* rhombohedral Pt-Ni-Ag compound Pt2NiAg [R-3m], (11-20) facet, 4.1 Å thick layer: HISS (remark: doubtful: the run may have ended in a false, metastable or unconverged electronic or spin state) magnetic moment 0.52 μB/atom
* monoclinic CoI2O6 [P2_1]: HSE12 magnetic moment 0.33 μB/atom
* tetragonal Co-Pt-Cu compound Co2Pt3Cu [P4/mmm], (101) facet, 7.8 Å thick layer: GGA-PBEsol magnetic moment 0.82 μB/atom
* monoclinic Mn-Ga-Al compound Mn3Ga2Al [P2/m]: GGA-PBEsol magnetic moment 1.17 μB/atom
* monoclinic PbMn2Br6 (lead manganese bromide) [C2/m]: rVV10 magnetic moment 1.11 μB/atom
* orthorhombic Mg2MnGaN4 (magnesium manganese gallium nitride) [Pmn2_1], (110) facet, 8.5 Å thick layer: HISS magnetic moment 0.25 μB/atom
* cubic Fr2NaFeCl6 (francium sodium iron chloride) [Fm-3m]: HSE magnetic moment 0.50 μB/atom
* Fe5B2Ge [I4/mcm]: GGA-PBEsol magnetic moment 1.05 μB/atom
* orthorhombic Mn3P (manganese phosphide) [Cmcm], (001) facet, 3.4 Å thick layer: GGA-PBEsol (remark: not the ground state) magnetic moment 2.14 μB/atom
* monoclinic Co-Cu-Al compound Co5Cu3Al2 [Pm]: DFT-LDA magnetic moment 0.60 μB/atom
* tetragonal Fe-Pt compound Fe8Pt [I4/mmm], (100) facet, 12.8 Å thick layer: r²SCAN magnetic moment 2.54 μB/atom
* tetragonal SmScGe (samarium scandium germanide) [I4/mmm], (100) facet, 4.3 Å thick layer: GGA-PBEsol magnetic moment 2.16 μB/atom
* GdAlO3 perovskite [Pnma], (100) facet, 10.6 Å thick layer: HSE12s magnetic moment 1.40 μB/atom
* tetragonal Sr2CoTcO6 (strontium cobalt technetium oxide) [I4/m], (100) facet, 8.2 Å thick layer: r²SCAN (remark: not the ground state) magnetic moment 0.20 μB/atom
* monoclinic Zr3Cr2N5 (zirconium chromium nitride) [C2/m], (100) facet, 13.1 Å thick layer: GGA-PBEsol magnetic moment 0.52 μB/atom
* orthorhombic Pt-Pd-Co-Ni compound Pt5PdCo2Ni4 [Imm2]: r²SCAN magnetic moment 0.85 μB/atom
* FeCo5 [P-62m], (10-10) surface, 14.8 Å film: GGA-PBEsol magnetic moment 1.77 μB/atom
* Na3ErCl6 [P21/c]: MS0 magnetic moment 0.30 μB/atom
* trigonal Mn-Fe-Al compound Mn2Fe3Al4 [P-3m1]: DFT-LDA magnetic moment 0.63 μB/atom
* trigonal TlCdCrCl6 (thallium cadmium chromium chloride) [P312], (11-20) facet, 9.7 Å thick layer: r2SCAN+rVV10 magnetic moment 0.33 μB/atom
* tetragonal Co-Pt compound CoPt2 [I4_1/amd], (001) facet, 5.7 Å thick layer: PBEsol+SOC magnetic moment 0.92 μB/atom
* tetragonal CaCoMnGe2 (calcium cobalt manganese germanide) [I-4m2]: GAM magnetic moment 0.53 μB/atom
* tetragonal Co-Au compound Co8Au [I4/mmm], (001) facet, 5.3 Å thick layer: r²SCAN magnetic moment 1.72 μB/atom
* monoclinic Mo2InGaO8 (molybdenum indium gallium oxide) [C2]: GGA-PBEsol magnetic moment 0.00 μB/atom